{"compound": "CdCu4Mg3P4", "space_group": "Pm", "method": "HSEsol", "volume per atom [Å^3/atom]": 14.8}
{"compound": "Mg23Y6", "space_group": "Fm-3m", "method": "r2SCAN", "volume per atom [Å^3/atom]": 24.8}
{"compound": "Ir3La5Y", "space_group": "Cm", "method": "r2SCAN", "volume per atom [Å^3/atom]": 32.7}
{"compound": "Co24Zn7GaN6", "space_group": "R-3m", "method": "r2SCAN", "volume per atom [Å^3/atom]": 10.5}
{"compound": "Al7Cr7HgO48Sb8Ta", "space_group": "C2", "method": "r2SCAN+U", "volume per atom [Å^3/atom]": 10.3}
{"compound": "B2Be3N4", "space_group": "P6_3mc", "method": "r2SCAN", "volume per atom [Å^3/atom]": 6.3}
{"compound": "Co2LaO8PrSrTh", "space_group": "P4mm", "method": "r2SCAN+U", "volume per atom [Å^3/atom]": 14.2}
{"compound": "CTi3Zn3", "space_group": "Fd-3m", "method": "r2SCAN", "volume per atom [Å^3/atom]": 13.6}